Compound & Symmetry & Case & Theory & Remark & Formation enthalpy [eV atom⁻¹] \\
\hline
In$_{3}$Ga$_{3}$P$_{5}$As & P3m1, no. 156 & - & DFT (PBEsol) & - & -0.26 \\
AuIn$_{4}$ & I4$_{1}$/a, no. 88 & - & WC & doubtful: it includes the strain energy of another functional's geometry & -0.09 \\
Cd3Hg2Se4Te & R3m & - & hybrid DFT (HSE06) & - & -0.55 \\
nitrosyl fluoride & P2$_{1}$2$_{1}$2$_{1}$, no. 19 & - & r2SCAN+D3(BJ) & doubtful: it relaxed to a cell whose proportions differ from the given one's by over 8% & -0.48 \\
CaSn$_{2}$S$_{3}$ & I4/mmm, no. 139 & - & DFT (r2SCAN) & - & -1.07 \\
Ca$_{2}$LaInS$_{4}$ & Imma, no. 74 & Imma ordered phase, 46% dissimilar pairs & vdW-DF-C09 & doubtful: it includes the strain energy of another functional's geometry & -1.97 \\
PdAgCu$_{3}$ & C2/c, no. 15 & - & hybrid DFT (HSE06) & doubtful: it includes the strain energy of another functional's geometry & -0.07 \\
BeCdSiO$_{4}$ & I$\bar{4}$, no. 82 & - & TM & - & -2.38 \\
CoGe2 & C2/m & - & PET-OMat-S (machine-learned potential) & - & -0.13 \\
BFO & R3m, no. 160 & - & DFT (r2SCAN) & - & -1.42 \\
ordered Mn$_{2}$HgS$_{2.5}$Se$_{0.5}$ & P3m1, no. 156 & - & DFT (r2SCAN) & - & -0.76 \\
CdSn$_{2}$S$_{3}$ & I4/mmm, no. 139 & - & hybrid DFT (HSE06) & doubtful: it includes the strain energy of another functional's geometry & -0.42 \\
HfTiGe & P$\bar{6}$2m, no. 189 & - & DFT (r2SCAN) & - & -0.76 \\
BaMn$_{3}$O$_{4}$ & Cmmm, no. 65 & - & DFT (PBEsol) & - & -1.67 \\
Ca2PdGa3Al4 & P-4m2 & - & r2SCAN+rVV10 & - & -0.50 \\
AuAgCu$_{6}$In$_{4}$ & P3m1, no. 156 & - & DFT (PBEsol) & - & 0.04 \\
Pt$_{4}$Ni$_{3}$Sn & I4/mmm, no. 139 & ferromagnetic configuration & DFT (r2SCAN) & doubtful & -0.22 \\
SnSb$_{3}$ & Pmm2, no. 25 & - & SevenNet-0 (machine-learned potential) & - & 0.01 \\
CoCu$_{2}$Al$_{4}$ & C2/m, no. 12 & - & PET-OMat-S (machine-learned potential) & - & -0.13 \\
NbMoAuAl$_{5}$ & Pmm2, no. 25 & - & DFT (PBEsol) & - & -0.37 \\
Ni$_{2}$AgAl$_{5}$ & Imm2, no. 44 & - & DFT (r2SCAN) & - & -0.19 \\
HfPt$_{2}$P$_{2}$ & P$\bar{3}$m1, no. 164 & - & rMS-RPBEl & - & -0.71 \\
Co$_{7}$Ge & Pmm2, no. 25 & - & DFT (r2SCAN) & - & -0.01 \\
Ca3Ag3AsP2 & P-6 & - & WC & doubtful: it includes the strain energy of another functional's geometry & -0.81 \\
MgZn3Se3Te & Amm2 & - & BLYP & - & -0.89 \\
Mn$_{5}$Co & Amm2, no. 38 & - & SevenNet-0 (machine-learned potential) & - & -0.02 \\
ScTaPd6 & Cmmm & - & optPBE-vdW & doubtful: it includes the strain energy of another functional's geometry & -0.66 \\
SrPt$_{2}$Zn$_{3}$ & P6/mmm, no. 191 & - & PET-OMat-S (machine-learned potential) & - & -0.62 \\
MgLaAlO$_{4}$ & Aem2, no. 39 & - & SevenNet-l3i5+D3(BJ) (machine-learned potential) & - & -2.97 \\
B$_{13}$O$_{2}$ & R$\bar{3}$m, no. 166 & - & MACE-MPA-0 (machine-learned potential) & doubtful: it relaxed to a cell whose proportions differ from the given one's by over 8% & -0.34 \\
Mo$_{3}$MnIr$_{4}$ & Cmmm, no. 65 & - & PET-OMat-S (machine-learned potential) & - & -0.27 \\
Ta$_{2}$Pd$_{3}$Au$_{4}$ & C2/m, no. 12 & - & hybrid DFT (HSE06) & - & -0.30 \\